Calculations on a Zn atom (bonded to 4 O at 1.92 to 2.06 Å) in amorphous oxide with a metal composition of In:Ga:Zn = 4:2:3 (defect-free, quenched sample 3) with HSE06 on r2SCAN geometries (remark: such values missed their lab check; a learned potential made the glass) yield a nuclear quadrupole coupling constant C_Q of ⁶⁷Zn of 19.6 MHz.
With r2SCAN, we obtain for a Zn atom (bonded to 4 O; to 3 O without the defect; 3.00 Å from the defect) at an O vacancy (charge +2; the missing O was bonded to 1 Ga and 2 Zn; nearest metals Ga at 1.8 Å, Zn at 2.6 Å, Zn at 3.0 Å, Zn at 3.3 Å and Zn at 3.5 Å) in amorphous In-Ga-Zn oxide (In:Ga:Zn = 1:3:6) (remark: such values missed their lab check; a learned potential made the glass; includes a lasting rearrangement of the glass) a nuclear quadrupole coupling constant C_Q of ⁶⁷Zn of 20.8 MHz and an asymmetry parameter of the nuclear quadrupole interaction of 0.79.